Simulation summary

r²SCAN run on ordered BeTe0.25Se0.75 [Amm2, No. 38] finished: mean electronic relative permittivity = 5.702, long-wavelength refractive index (mean over directions) = 2.388
GGA-PBEsol run on ordered ZnSe0.6S0.2Te0.2 [Cm, No. 8], +1% equibiaxial strain in (001) (remark: doubtful) finished: mean electronic relative permittivity = 7.611, long-wavelength refractive index (mean over directions) = 2.759
GGA-PBEsol run on ordered Mg0.25Cd0.75Se0.25Te0.75 [Amm2, No. 38] (remark: doubtful: two programs disagree under PBEsol) finished: mean electronic relative permittivity = 8.886, long-wavelength refractive index (mean over directions) = 2.981
GGA-PBEsol run on LiNaKAsS4 [I-4, No. 82] finished: mean electronic relative permittivity = 4.416, long-wavelength refractive index (mean over directions) = 2.101
GGA-PBEsol run on InSrP [P3m1, No. 156] (remark: doubtful) finished: mean electronic relative permittivity = 12.87, mean lattice thermal conductivity at 300 K = 4.606 W/(m K), lattice thermal conductivity across the c axis at 300 K = 5.030 W/(m K), lattice thermal conductivity along the c axis at 300 K = 3.756 W/(m K), mean lattice thermal conductivity at 300 K with a single isotope of each element = 4.618 W/(m K), long-wavelength refractive index (mean over directions) = 3.587
r2SCAN+D4 run on RbNaCd2P2 [P4mm], on the lattice of RbNaMg2P2 (remark: doubtful) finished: mean electronic relative permittivity = 8.074, long-wavelength refractive index (mean over directions) = 2.841
GGA-PBEsol run on Tl2YLaTe4 [P2/m, No. 10] (remark: doubtful) finished: mean electronic relative permittivity = 10.35, long-wavelength refractive index (mean over directions) = 3.217
r²SCAN run on GeZr2C3 [P3m1, No. 156] (remark: doubtful) finished: mean electronic relative permittivity = 13.69, long-wavelength refractive index (mean over directions) = 3.700
HLE16 run on magnesium hafnate (MgHfO3) [R3c, No. 161] finished: mean electronic relative permittivity = 3.754, long-wavelength refractive index (mean over directions) = 1.938, birefringence (extraordinary less ordinary index) = -0.020
GGA-PBEsol run on ordered In0.75Ga0.25Te0.25Se0.5S0.25 [Pm, No. 6] (remark: doubtful: it relaxed to a cell whose proportions differ from the given one's by over 8%) finished: mean electronic relative permittivity = 15.26, long-wavelength refractive index (mean over directions) = 3.907
GGA-PBEsol run on ZnInAlSe3S [P1] finished: mean electronic relative permittivity = 6.939, long-wavelength refractive index (mean over directions) = 2.634
AM05 run on HgAcO6I [P312, No. 149] finished: mean electronic relative permittivity = 4.098, long-wavelength refractive index (mean over directions) = 2.024, birefringence (extraordinary less ordinary index) = -0.157
GGA-PBEsol run on MgCdZnSe3 [R3m] (remark: doubtful) finished: mean electronic relative permittivity = 6.505, long-wavelength refractive index (mean over directions) = 2.551
r²SCAN run on AgRbCs4O2Te [P4/mmm, No. 123] finished: mean electronic relative permittivity = 3.401, long-wavelength refractive index (mean over directions) = 1.844
GGA-PBEsol run on CdSr2H6 [Fm-3m, No. 225] (remark: doubtful) finished: mean electronic relative permittivity = 6.188, long-wavelength refractive index (mean over directions) = 2.488
r²SCAN run on SnYCsCl6 [P312, No. 149] finished: mean electronic relative permittivity = 2.726, long-wavelength refractive index (mean over directions) = 1.651, birefringence (extraordinary less ordinary index) = -0.150